Computed values

compound & symmetry & method & remark & result \\
\hline
CaSnPbTe$_3$ & Imm2 & DFT-LDA & - & harmonic average of the effective mass of holes over crystal directions 0.140 m₀ \\
KYRuH$_6$ & F$\bar{4}$3m & revTPSS & doubtful & harmonic average of the effective mass of holes over crystal directions 5.813 m₀ \\
Li2 S1 Se2 Te1 Tl2 & P1, #1 & GGA-PBEsol & - & harmonic average of the effective mass of holes over crystal directions 0.296 m₀; Voigt–Reuss–Hill shear modulus 11.85 GPa; Young's modulus (Voigt–Reuss–Hill average) 31.41 GPa; frequency of the highest optical mode at Γ in the computed cell 377.4 cm⁻¹; mixing energy relative to Li$_2$Tl$_2$STe$_3$ and Li$_2$Tl$_2$SSe$_3$ in the C2 structure 2.507 meV per atom; ν (Hill average) 0.325 \\
Hg$_2$Be$_4$S$_3$Se$_3$ & P3m1 & GGA-PBEsol & - & harmonic average of the effective mass of holes over crystal directions 0.614 m₀; Voigt–Reuss–Hill shear modulus 35.11 GPa; Young's modulus (Voigt–Reuss–Hill average) 90.50 GPa; second-order elastic constant C$_{11}$ 107.3 GPa; second-order elastic constant C$_{12}$ 44.83 GPa \\
Bi1 I6 In1 Na2 & R3, #146 & GGA-PBEsol & - & harmonic average of the effective mass of holes over crystal directions 0.368 m₀; Voigt–Reuss–Hill shear modulus 4.31 GPa; Young's modulus (Voigt–Reuss–Hill average) 11.74 GPa; second-order elastic constant C$_{11}$ 18.22 GPa; second-order elastic constant C$_{12}$ 10.94 GPa \\
Li$_2$TlGaSe$_4$ & I$\bar{4}$ & r²SCAN & - & harmonic average of the effective mass of holes over crystal directions 0.568 m₀ \\
Ba2MgS3 & P-3m1 & DFT-LDA & - & harmonic average of the effective mass of holes over crystal directions 0.501 m₀ \\
Mg2CdZnSe4 & P-42m & r2SCAN+D3(BJ)-ATM & - & harmonic average of the effective mass of holes over crystal directions 0.418 m₀ \\
Rb$_3$LaBr$_6$ & R$\bar{3}$ & mTASK & doubtful & harmonic average of the effective mass of holes over crystal directions 6.822 m₀ \\
BaAs$_2$B$_2$O$_7$ & R32 & GGA-PBEsol & - & harmonic average of the effective mass of holes over crystal directions 1.293 m₀; Voigt–Reuss–Hill shear modulus 41.20 GPa; Young's modulus (Voigt–Reuss–Hill average) 107.5 GPa; second-order elastic constant C$_{11}$ 208.0 GPa; second-order elastic constant C$_{12}$ 70.96 GPa \\
GaAlS2Se & Cm & GGA-PBEsol & - & harmonic average of the effective mass of holes over crystal directions 0.966 m₀; Voigt–Reuss–Hill shear modulus 21.43 GPa; Young's modulus (Voigt–Reuss–Hill average) 52.80 GPa; ν (Hill average) 0.232; aggregate compressional wave velocity V$_P$ 4.155 km/s \\
CoAsS4 & C2/m & rev-vdW-DF2 & - & harmonic average of the effective mass of holes over crystal directions 1.003 m₀ \\
RbMgCsF$_4$ & I4mm & r²SCAN & - & harmonic average of the effective mass of holes over crystal directions 2.074 m₀ \\
KNaLi$_2$Be$_4$P$_4$ & C2/m & r²SCAN & doubtful & harmonic average of the effective mass of holes over crystal directions 0.434 m₀ \\
Sr2In2O2Te3 & C2/m & r²SCAN & - & harmonic average of the effective mass of holes over crystal directions 0.340 m₀ \\
Al$_2$Ga$_2$TeSe$_2$S & Pm & rVV10 & - & harmonic average of the effective mass of holes over crystal directions 0.310 m₀; Voigt–Reuss–Hill shear modulus 15.96 GPa; Young's modulus (Voigt–Reuss–Hill average) 40.53 GPa; frequency of the highest optical mode at Γ in the computed cell 376.1 cm⁻¹; mixing energy relative to Ga$_4$TeSe$_2$S and Al$_4$TeSe$_2$S in the Pm structure -28.57 meV per atom; ν (Hill average) 0.270 \\
GaSc$_2$AlN$_4$ & Pmmm & TASK & - & harmonic average of the effective mass of holes over crystal directions 0.359 m₀ \\
AuBiW$_2$O$_8$ & I$\bar{4}$ & DFT-LDA & doubtful & harmonic average of the effective mass of holes over crystal directions 4.465 m₀ \\
Cd$_3$In$_2$O$_6$ & R3m & r²SCAN & - & harmonic average of the effective mass of holes over crystal directions 0.630 m₀ \\
Rb$_2$AsCl$_5$ & I4mm & GGA-PBEsol & doubtful & harmonic average of the effective mass of holes over crystal directions 2.200 m₀ \\
Mg$_2$Zn$_3$CdSe$_2$Te$_4$ & C2 & GGA-PBEsol & - & harmonic average of the effective mass of holes over crystal directions 0.256 m₀; Voigt–Reuss–Hill shear modulus 17.76 GPa; Young's modulus (Voigt–Reuss–Hill average) 47.32 GPa; frequency of the highest optical mode at Γ in the computed cell 281.9 cm⁻¹; mixing energy relative to MgZn$_2$SeTe$_2$ and MgCd$_2$SeTe$_2$ in the Imm2 structure 4.893 meV per atom; ν (Hill average) 0.332 \\
BiNbO$_4$ & I4$_1$/amd & r²SCAN & - & harmonic average of the effective mass of holes over crystal directions 0.642 m₀ \\
CaAg$_2$SiSe$_3$S & P1 & r²SCAN & - & harmonic average of the effective mass of holes over crystal directions 0.357 m₀; frequency of the highest optical mode at Γ in the computed cell 498.4 cm⁻¹ \\
CaSrMgMoO6 & F-43m & HSE & doubtful & harmonic average of the effective mass of holes over crystal directions 1.285 m₀ \\
Cs$_2$HgGeSe$_4$ & I$\bar{4}$2m & HSE & - & harmonic average of the effective mass of holes over crystal directions 0.793 m₀ \\
Sn$_4$O$_2$F$_2$IBr & Cmm2 & SG4 & - & harmonic average of the effective mass of holes over crystal directions 1.232 m₀ \\
Cd$_4$BeTe$_5$ & R3m & r²SCAN & - & harmonic average of the effective mass of holes over crystal directions 0.254 m₀ \\
Ga$_6$Se$_5$S & P3m1 & r2SCAN+D3(BJ) & - & harmonic average of the effective mass of holes over crystal directions 0.348 m₀ \\
Na6S2Se & I4/mmm & DFT-LDA & doubtful & harmonic average of the effective mass of holes over crystal directions 1.676 m₀ \\
CsGeSbI$_6$ & P312 & TASK & doubtful & harmonic average of the effective mass of holes over crystal directions 8.659 m₀ \\
TlPbTeBr & R3m & rSCAN & - & harmonic average of the effective mass of holes over crystal directions 0.407 m₀ \\
Cs$_2$Cd$_2$SnTe$_4$ & C2/m & GGA-PBEsol & - & harmonic average of the effective mass of holes over crystal directions 0.786 m₀; Voigt–Reuss–Hill shear modulus 12.26 GPa; Young's modulus (Voigt–Reuss–Hill average) 30.86 GPa; ν (Hill average) 0.259; aggregate compressional wave velocity V$_P$ 2.591 km/s \\